First-principles data

Within G0W0 from r²SCAN + r²SCAN relaxation energies, arsenic substituting for oxygen in hafnia (HfO₂) [No. 29] (site 4a, local environment Hf: 3, O: 1, mean bond length at the site 2.21 Å) (remark: the host's gap may be too narrow; not converged with the cell's size; not checked against measurements) is found to have a transition level above valence band (+3/+1) of 2.62 eV.